Calculated properties

## Pb2HgSnSe4 (P2/m)
PBEsol results
lowest Γ-point phonon frequency excluding acoustic modes (imaginary reported as negative): 28.39 1/cm

## ZnMoN2 (P63mc), biaxial ε_∥ = +1%, (10-10) plane
PBEsol results
lowest Γ-point phonon frequency excluding acoustic modes (imaginary reported as negative): 61.49 1/cm

## K2TlVSe4 (I-42m)
HSE06 results
lowest Γ-point phonon frequency excluding acoustic modes (imaginary reported as negative): 41.27 1/cm

## NbCo2Cu (P4/mmm)
SevenNet-0 (machine-learned potential) results
remark: doubtful: it relaxed to a cell whose proportions differ from the given one's by over 8%
lowest Γ-point phonon frequency excluding acoustic modes (imaginary reported as negative): 88.60 1/cm

## indium metal (Cmcm)
SG4 results
lowest Γ-point phonon frequency excluding acoustic modes (imaginary reported as negative): 34.09 1/cm

## Sr2CaPbTe4 (P2/m), ε_[001] = +1.5%, uniaxial
r²SCAN results
lowest Γ-point phonon frequency excluding acoustic modes (imaginary reported as negative): 41.27 1/cm
one-third of the trace of the high-frequency dielectric tensor: 7.000
static refractive index n(0) averaged over directions: 2.646

## Hf2RhCu3 (P4mm)
MACE-MPA-0 (machine-learned potential) results
lowest Γ-point phonon frequency excluding acoustic modes (imaginary reported as negative): 64.44 1/cm

## CsHS (I4/m)
r2SCAN+D3(BJ) results
lowest Γ-point phonon frequency excluding acoustic modes (imaginary reported as negative): 38.73 1/cm
one-third of the trace of the high-frequency dielectric tensor: 3.292
static refractive index n(0) averaged over directions: 1.815
birefringence (n_e − n_o): -0.035

## CdHgSeTe (Pm), ε_[001] = +1.6%, uniaxial
Stillinger-Weber (force field) results
lowest Γ-point phonon frequency excluding acoustic modes (imaginary reported as negative): 46.80 1/cm

## K2SeS (P63mc), biaxial ε_∥ = +1.5%, (0001) plane
PBEsol results
lowest Γ-point phonon frequency excluding acoustic modes (imaginary reported as negative): 42.37 1/cm

## MoPd4 (I4/m), biaxial ε_∥ = +1%, (001) plane
r²SCAN results
lowest Γ-point phonon frequency excluding acoustic modes (imaginary reported as negative): 139.4 1/cm

## La2Zn3 (P-3m1)
PBEsol results
lowest Γ-point phonon frequency excluding acoustic modes (imaginary reported as negative): 74.06 1/cm
basal-plane ρ_e-ph at room temperature: 94.58 μΩ-cm
c-axis resistivity due to electron-phonon scattering at room temperature: 64.79 μΩ-cm
λ_ep: 1.024
mean free path l_e of conduction electrons at room temperature: 2.327 nm